Simulation summary

PBEsol predicts that Zr$_{5}$HfN$_{6}$ in P-6m2, no. 187 has a formation energy of -1.93 eV per atom.
PBE predicts that Ca2TiSbO6 in P4/mmm has a formation energy of -2.46 eV per atom.
PBEsol predicts that SnPbY$_{2}$O$_{6}$ in R-3, no. 148 has a formation energy of -2.50 eV per atom.
PET-OMAD-S (machine-learned potential) gives Al$_{2}$B$_{2}$N$_{3}$As in Amm2, no. 38 a formation energy of -0.37 eV per atom.
PBE gives Al$_{6}$CoRh$_{3}$Ru$_{2}$ in Pmmm, no. 47 a formation energy of -0.88 eV per atom.
PET-OMat-S (machine-learned potential) predicts that Pb$_{2}$STe in C2/m, no. 12 has a formation energy of -0.39 eV per atom.
SevenNet-l3i5 (machine-learned potential) gives MgHgSe$_{2}$ in P3m1, no. 156 (12% unlike-species pairs, P3m1 ordering) a formation energy of -0.72 eV per atom.
PBEsol gives PbVO$_{4}$ in Cmmm, no. 65 (remark: not the ground state) a formation energy of -1.63 eV per atom.
PBEsol gives NiMnF$_{4}$ in Cmmm, no. 65 a formation energy of -1.98 eV per atom.
PBEsol gives La2ReO5 in P4/n a formation energy of -2.87 eV per atom.
r2SCAN gives Cd$_{4}$S$_{3}$Se in Pm, no. 6 a formation energy of -0.78 eV per atom.
SevenNet-l3i5 (machine-learned potential) gives Mn3NiN in Pm-3m a formation energy of -0.20 eV per atom.
PBE+U gives Cd$_{8}$Ag$_{4}$Eu in I4/mmm, no. 139 a formation energy of -0.16 eV per atom.
SevenNet-l3i5 (machine-learned potential) gives TiZr$_{3}$O$_{8}$ in C222, no. 21 a formation energy of -3.24 eV per atom.
Experimentally, MgSiO3 (I) has a formation enthalpy of -1548.9 kJ/mol (298.15 K, HF solution calorimetry). SevenNet-0 (machine-learned potential) gives MgSiO$_{3}$ in Imm2, no. 44 (input structure: Imm2) a formation energy of -2.60 eV per atom.
PBE predicts that InScYN$_{3}$ in P3m1, no. 156 has a formation energy of -1.12 eV per atom.
r2SCAN+rVV10 gives PtSnS$_{4}$ in P-3m1, no. 164 a formation energy of -0.55 eV per atom.
PBE predicts that CoFeB in Fmmm, no. 69 has a formation energy of -0.27 eV per atom.
PBEsol gives PbHfSr$_{2}$O$_{6}$ in P4/mmm, no. 123 a formation energy of -2.58 eV per atom.
MACE-MPA-0 (machine-learned potential) gives Ni$_{3}$TiGeSi$_{3}$ in Pm, no. 6 a formation energy of -0.37 eV per atom.
PBEsol gives Bi$_{2}$Cd$_{2}$O$_{7}$ in Fd-3m, no. 227 a formation energy of -0.96 eV per atom.
vdW-DF-C09 predicts that Al$_{2}$GaF$_{9}$ in P4/mmm, no. 123 (remark: doubtful: it includes the strain energy of another functional's geometry) has a formation energy of -3.34 eV per atom.
rSCAN gives BaLu2Ta in P-6m2 (remark: doubtful: it includes the strain energy of another functional's geometry) a formation energy of 0.51 eV per atom.
LDA predicts that ZrSeTe in P6$_{3}$mc, no. 186 (remark: doubtful: it includes the strain energy of another functional's geometry) has a formation energy of -0.99 eV per atom.
LDA predicts that Al$_{2}$B$_{2}$N$_{3}$P in R3m, no. 160 (remark: doubtful: it includes the strain energy of another functional's geometry) has a formation energy of -1.01 eV per atom.
rSCAN gives A15 HgTi$_{3}$ (remark: doubtful: it includes the strain energy of another functional's geometry) a formation energy of -0.14 eV per atom.
PBE gives Ti$_{3}$Mo$_{2}$N$_{5}$ in Immm, no. 71 a formation energy of -1.16 eV per atom.
PBEsol predicts that GaInPAs in P3m1, no. 156 has a formation energy of -0.25 eV per atom.
MACE-MPA-0 (machine-learned potential) predicts that an isolated sheet of SnCuO$_{2}$ has a formation energy of -0.97 eV per atom.
r2SCAN predicts that NbTi$_{2}$CN$_{2}$ in I4mm, no. 107 (remark: doubtful: it includes the strain energy of another functional's geometry) has a formation energy of -1.39 eV per atom.
PBEsol predicts that MoWSi$_{4}$ in P2, no. 3 has a formation energy of -0.48 eV per atom.
PBEsol gives CoPt2Ni in R-3m (remark: doubtful) a formation energy of -0.04 eV per atom.